Calculated properties

formula & case & functional & remark & result \\
\hline
clean In-adatom InN(0001)-(2×2) surface & reaction Ga(C2H5)3(g) → Ga(C2H5)2* + C2H5* (dissociative adsorption; Ga(C2H5)2 goes to the In adatom and C2H5 to the In rest atom) at an adatom and the nearest rest atom (bare In and bare In), 1.30 nm² slab cell & r2SCAN+rVV10 & - & Bader net atomic charge on the reacting Ga atom, transition state 0.86 e; Bader net atomic charge on the reacting C atom, transition state -0.51 e \\
adsorbate-free GaSb(110) & etch step (*Sb)2(*SbH)GaBr → the surface without it + GaBr(g) (GaBr leaving; once the site has reacted with 1 HBr), lateral cell area of 1.58 nm² & r2SCAN+rVV10 & it's only for a move to another site; the saddle may be that of another motion & QTAIM charge of the reacting Ga atom in the transition state 0.52 e \\
adsorbate-free GaP(110) & etch step CF4(g) → CF3 (near the surface, with no covalent bond to it) + F (on 1 Ga) (CF4 breaking its C-F bond), lateral cell area of 1.25 nm² & r2SCAN+rVV10 & - & QTAIM charge of the reacting Ga atom in the transition state 1.17 e; QTAIM charge of the reacting C atom in the transition state 2.18 e; QTAIM charge of the reacting F atom in the transition state -0.71 e \\